Calculations on MoWGe2Si2 [C2/m] (2 + 2 superlattice) with DFT (LDA) yield a mean interatomic distance between tungsten and its 10 nearest neighbouring atoms of 2.645 angstrom and a mean interatomic distance between molybdenum and its 10 nearest neighbouring atoms of 2.642 angstrom.